DFT results

Q: What does r²SCAN give for RbTlO₂ in R3̄m, No. 166?
A: The volume is 17 Å³ per atom.